First-principles data

hybrid DFT (HSE06) run on NiAuSn4 [P4/mmm], neutral Sn-on-Au antisite, 24-atom cell, from the pure elements (remark: doubtful: it includes the strain energy of another functional's geometry) finished: formation energy = 1.38 eV